Simulation summary

Formula  Space group  System  Method  Remark  ΔEf [eV]
triclinic FeGe3  P-1, triclinic  neutral V_Ge defect (site 3 of 3), in the iron-rich limit, using a cell of 32 atoms  DFT-PBEsol  -  1.59
trigonal HfZr3Sb2As2  P3m1, trigonal  neutral Hf_Sb defect (next to 3 Hf and 3 Zr), 32-site supercell, all Δμ = 0 relative to the elemental phases  MACE-MPA-0 (machine-learned potential)  -  3.95
orthorhombic W2TiMoTe8  Pmm2, orthorhombic  neutral Te_W defect (site 1 of 2), 24-site supercell, all Δμ = 0 relative to the elemental phases  r2SCAN-L  doubtful: it includes the strain energy of another functional's geometry  2.77
orthorhombic ScGe3  Cmcm, orthorhombic  neutral V_Ge defect (site 3 of 3), in the scandium-rich limit, using a cell of 32 atoms  PET-OMat-S (machine-learned potential)  -  0.44
orthorhombic Y5Ge3  Fmmm, orthorhombic  neutral V_Ge defect (9-fold site), in the yttrium-rich limit, using a cell of 32 atoms  DFT-PBEsol  -  0.91
In2PSb  Ima2  neutral In vacancy (next to 2 P and 2 Sb), 32-atom cell, from the pure elements  DFT-r2SCAN  -  2.84
La2Zr2O5Te2  I4/mmm  neutral La-on-Zr antisite, 33-atom cell, from the pure elements  r2SCAN+D3(BJ)-ATM  -  0.62
trigonal GaAl5  P-3m1, trigonal  neutral V_Ga defect, in the gallium-rich limit, using a cell of 24 atoms  SCAN  doubtful: it includes the strain energy of another functional's geometry  0.13
AuAsO3  C2/m  neutral Au-on-As antisite, 30-atom cell, from the pure elements  DFT-PBEsol  -  4.52
tetragonal TlCdF2Cl  P4mm, tetragonal  neutral V_Cd defect, 30-site supercell, all Δμ = 0 relative to the elemental phases  DFT-HSE06  doubtful: it includes the strain energy of another functional's geometry  3.75
monoclinic SnGe5  Cm, monoclinic  neutral V_Sn defect (site 2 of 2), in the germanium-rich limit, using a cell of 36 atoms  DFT (LDA)  doubtful: it includes the strain energy of another functional's geometry  2.43
orthorhombic AgSn5  Fmmm, orthorhombic  neutral V_Sn defect (10-fold site), in the silver-rich limit, using a cell of 24 atoms  DFT (LDA)  doubtful: it includes the strain energy of another functional's geometry  0.72
orthorhombic TaRu6Al5  Cmmm, orthorhombic  neutral V_Ru defect (next to 7 Al, 6 Ru and 1 Ta), 36-site supercell, all Δμ = 0 relative to the elemental phases  DFT-HSE06  doubtful: it includes the strain energy of another functional's geometry  2.27
tetragonal CaPbTi2O6  P4mm, tetragonal  neutral Pb_Ca defect, 40-site supercell, all Δμ = 0 relative to the elemental phases  r2SCAN+rVV10  -  4.21
tetragonal Nb2Co2GaBi  I-42d, tetragonal  neutral V_Ga defect, 24-site supercell, all Δμ = 0 relative to the elemental phases  DFT-r2SCAN  -  5.23
Ge9C  Cm  neutral Ge interstitial, 30-atom cell, Ge-rich  DFT-HSE06  doubtful: it includes the strain energy of another functional's geometry  1.92